Calculated properties

DFT-r2SCAN predicts that Cu2CdGeSe3S (Cm, monoclinic) has a centroid of the Cu-projected phonon DOS of 115 cm-1, a centroid of the Cd-projected phonon DOS of 96 cm-1, a centroid of the Ge-projected phonon DOS of 193 cm-1, a centroid of the Se-projected phonon DOS of 156 cm-1 and a centroid of the S-projected phonon DOS of 264 cm-1.
DFT-r2SCAN gives Ag2Cr2O7 (C2/m, monoclinic) a centroid of the Ag-projected phonon DOS of 87 cm-1, a centroid of the Cr-projected phonon DOS of 426 cm-1 and a centroid of the O-projected phonon DOS of 407 cm-1.
r2SCAN+U predicts that MgMnF5 (P-1, triclinic) has a centroid of the Mg-projected phonon DOS of 325 cm-1, a centroid of the Mn-projected phonon DOS of 310 cm-1 and a centroid of the F-projected phonon DOS of 297 cm-1.
r2SCAN+U gives Zr2MoO6 (P-1, triclinic) a centroid of the Zr-projected phonon DOS of 228 cm-1, a centroid of the Mo-projected phonon DOS of 235 cm-1 and a centroid of the O-projected phonon DOS of 451 cm-1.